DFT results

With PBEsol, we obtain for Y2NiZn (#11) a D(E) averaged from about 0.2 eV below to about 0.2 eV above EF of 0.840 states/eV per atom.
With LDA, we obtain for Ca2CdPt4Ge3 (#115) a D(E) averaged from about 0.2 eV below to about 0.2 eV above EF of 0.553 states/eV per atom.
Calculations on HfVS2Se2 (P-3m1) (on the lattice of HfTaS2Se2) with r2SCAN+rVV10 yield a D(E) averaged from about 0.2 eV below to about 0.2 eV above EF of 0.283 states/eV per atom, a near-EF spin polarization of 84.71 %, a single-crystal elastic constant C11 of 85.18 GPa, a single-crystal elastic constant C12 of 60.63 GPa, a single-crystal elastic constant C13 of 5.45 GPa and a single-crystal elastic constant C33 of 27.96 GPa.
Calculations on LaAu4Cd3 (P4/mmm) (on the lattice of LaAu4Al3) with BLYP yield a D(E) averaged from about 0.2 eV below to about 0.2 eV above EF of 0.457 states/eV per atom.
Calculations on SnMoS2Se2 (P-3m1) with LDA (VWN) yield a D(E) averaged from about 0.2 eV below to about 0.2 eV above EF of 0.281 states/eV per atom.
Calculations on MoAs2 (#36) with AM05 yield a D(E) averaged from about 0.2 eV below to about 0.2 eV above EF of 0.206 states/eV per atom.
Calculations on Y2CoPdC (#123) (-1% biaxial strain in the (001) plane) with r2SCAN yield a D(E) averaged from about 0.2 eV below to about 0.2 eV above EF of 0.452 states/eV per atom, an E(ε) − E(0) of 3.199 meV atom⁻¹ and a mean biaxial stress (tension positive) of -2.790 GPa.
With r2SCAN, we obtain for Ru3Ni3Ge2Si2 (#8) (+1% biaxial strain in the (010) plane, other dimensions held) a D(E) averaged from about 0.2 eV below to about 0.2 eV above EF of 0.680 states/eV per atom, an E(ε) − E(0) of 3.163 meV atom⁻¹ and a mean biaxial stress (tension positive) of 3.579 GPa.